At the r²SCAN ΔSCF on r²SCAN+rVV10 geometries level, a C atom (in a molecule with no bond to the surface; bonded to 2 O and C) of intact adsorbed tBuCOOH on amorphous SiO2 with 4.1 OH per nm² (coverage 0.69 per nm²) (remark: not checked against measurements; one small patch, and a learned potential made the glass; the surface is metastable, as it has a lower form; less sure, as electrons probably drifted into a level that the hole pulls down) shows a core-level C 1s binding-energy shift (relative to C bonded to 2 O and C in gaseous tBuCOOH) of 0.13 eV and a final-state (screening) part of the C 1s shift (relative to C bonded to 2 O and C in gaseous tBuCOOH) of -0.93 eV. According to PBEsol ΔSCF on r²SCAN+rVV10 geometries, a C atom (bonded to 2 H and 2 C) of intact adsorbed Si(nPr)Cl3 on Ru(0001)-(2×2) with 0.25 ML of O in hcp sites (coverage 0.99 per nm²) (remark: not checked against measurements; at best metastable, as a reacted form is lower) has a core-level C 1s binding-energy shift (relative to C bonded to 2 H and 2 C in gaseous Si(nPr)Cl3, after adding the adsorbate-free surface's work function) of -0.89 eV. At the HSE06 ΔSCF on r²SCAN+rVV10 geometries level, a C atom (bonded to 2 H and 2 C; one of 2 alike) of intact adsorbed trimethyl(pyrrolidino)silane on HfO₂ (amorphous, 6.7 surface OH per nm²) (coverage 0.84 per nm²) (remark: not checked against measurements; one small patch, and a learned potential made the glass) shows a core-level C 1s binding-energy shift (relative to C bonded to 2 H and 2 C in gaseous SiMe3(NC4H8)) of -0.85 eV. At the r²SCAN ΔSCF on r²SCAN+rVV10 geometries level, a C atom (in C5H8O2; bonded to 3 H and C; one of 2 alike) of reacted acetylacetone (enol) (inserted into a surface Si-Si bond) on OH/H-terminated Si(100)-(2×1) (one of each per dimer, all OH on the same side of the dimer row) (coverage 0.85 per nm²) (remark: not checked against measurements; other products may be lower) shows a C 1s XPS chemical shift vs. C bonded to 3 H and one C (1.50 Å bond to its heavy neighbor) in gaseous acetylacetone of -1.86 eV, an initial-state part of the C 1s shift (relative to C bonded to 3 H and C in gaseous Hacac, 1.50 Å from its heavy neighbour) of -0.05 eV and a final-state (screening) part of the C 1s shift (relative to C bonded to 3 H and C in gaseous Hacac, 1.50 Å from its heavy neighbour) of -1.81 eV. At the RPBE ΔSCF on r²SCAN+rVV10 geometries level, a C atom (bonded to 3 H and N; one of 2 alike) of intact adsorbed SiMe3(NMe2) on bare Mo(110) (coverage 0.89 per nm²) (remark: not checked against measurements; at best metastable, as a reacted form is lower) shows a C 1s core-electron binding energy shift (ΔCEBE) from C with 3 H and one N as bonded neighbours in an isolated DMATMS molecule, adsorbate-free work function added of -0.83 eV. At the PBEsol ΔSCF on r²SCAN+rVV10 geometries level, a C atom (bonded to 3 H and C; 0.5 Å above the adsorbate-free surface's top heavy atom; one of 3 alike) of intact adsorbed Si(OEt)4 on bare a-InGaZnO₄ surface (coverage 0.86 per nm²) (remark: not checked against measurements; one small patch, and a learned potential made the glass; at best metastable, as a reacted form is lower) shows a core-level C 1s binding-energy shift (relative to C bonded to 3 H and C in gaseous Si(OEt)4) of -0.35 eV. According to r²SCAN ΔSCF on r²SCAN+rVV10 geometries, a C atom (bonded to 3 H and N; C-N 1.47 Å; one of 6 alike) of intact adsorbed Ti(NMe2)4 on clean RuAl(110) (coverage 1.00 per nm²) (remark: not checked against measurements) has a ΔBE(C 1s) relative to C bound to 3 H and N in TDMAT vapor, with the surface's pre-adsorption work function φ added of -0.72 eV, an initial-state part of the C 1s shift (relative to C bonded to 3 H and N in gaseous Ti(NMe2)4, after adding the adsorbate-free surface's work function) of 1.44 eV and a final-state (screening) part of the C 1s shift (relative to C bonded to 3 H and N in gaseous Ti(NMe2)4, after adding the adsorbate-free surface's work function) of -2.16 eV. At the PBEsol ΔSCF on r²SCAN+rVV10 geometries level, a C atom (in a molecule with no bond to the surface; bonded to H, O and 2 C) of intact adsorbed iPrOH on hydroxylated α-Al2O3(0001), with 15.3 bridging OH per nm² (coverage 0.73 per nm²) (remark: not checked against measurements) shows a core-level C 1s binding-energy shift (relative to C bonded to H, O and 2 C in gaseous iPrOH) of -1.11 eV.